| Crystal | Functional | Energy relative to the P41212 structure [meV/atom] |
|---|---|---|
| fluorite-type SiO₂ | LDA | 1092 |